Y2Pd5Si2 in P4/mmm | r2SCAN | electronic density of states near the Fermi level (within about 0.4 eV): 0.330 states/eV per atom
zirconium titanium nickel silicide Zr2Ti5NiSi8 in Pm, #6 | r2SCAN | a: 6.477 angstrom | b-axis length: 3.669 angstrom | c: 10.21 angstrom
Cs2TaBrI5 in I4mm, #107, selenium atom occupying a bromine lattice site (Se_Br), site fraction 1/4 | PBEsol | energy of substitution: 0.41 eV
cubic antiperovskite rubidium auride oxide, neutral interstitial hydrogen atom (H_i), supercell size: 40 atoms | HSE06 (remark: doubtful) | total spin moment ms of the cell: 1 Bohr magnetons
vanadium pentoxide in C2/m, #12 | rVV10 (remark: doubtful: it relaxed to a cell whose proportions differ from the given one's by over 8%) | calculated band gap: 1.55 eV [measured: V2O5 (phase not stated): optical gap 2.2 eV (undoped)]
orthorhombic silicon diselenide, ruthenium atom occupying a silicon lattice site (Ru_Si), site fraction 1/12 | PBEsol | total spin moment ms of the cell: 2 Bohr magnetons | largest atomic spin magnetic moment: 1.156 Bohr magnetons
(111)-oriented L12 CrPt3 surface in Pm-3m, #221, slab thickness = 8.9 Å | AM05 | net spin moment: 0.67 Bohr magnetons per atom
intermetallic YPt4Ga2Al in R-3m, #166, palladium atom occupying a platinum lattice site (Pd_Pt) (4-fold site), site fraction 1/16 | mBEEF | electronic density of states near the Fermi level (within about 0.4 eV): 0.283 states/eV per atom